r2SCAN predicts that the point defect Hᵢ (q = 0) in thorium hexaboride in Pm3̄m, #221 (28-site supercell, μ_B at the B-rich limit) has a defect formation energy of 1.18 eV.
PET-OMat-S (machine-learned potential) predicts that the point defect Fe_{Al} (site 5 of 5) in ordered W₀.₅Mo₀.₅Al₅ in P312, #149 (substitution level 1/40) has a ΔE_sub of 0.61 eV.
PBEsol predicts that the (1 0 0) surface plane of Al₆VY in I4mm, #107 (thickness t = 10.0 Å) has a vacuum work function of 4.12 eV.
PBE gives ordered Ta₀.₅Nb₀.₅P in Cm, #8 a shortest interatomic distance of 2.535 Å.
PBEsol predicts that ordered Sn₂.₅Ge₀.₅N₄ in Pm, #6 has a volume per atom of 15.6 Å³ per atom.
HSE06 predicts that the (110) surface of zinc-blende SiGe in F-43m (7.9 Å film, hydrogen-capped) has an ionization potential of 5.00 eV.
PBEsol predicts that the (1 0 0) surface plane of low cristobalite (silica) (thickness t = 7.5 Å) has a specific surface energy of 0.50 J/m². In experiments on SiO2 (phase not stated), the mean surface energy is 0.287 J/m².
r2SCAN gives the (1 1 1) surface plane of palladium (thickness t = 6.8 Å) a specific surface energy of 1.54 J/m². In the lab, Pd (fcc, Fm-3m) shows a mean surface energy of 2.1 J/m².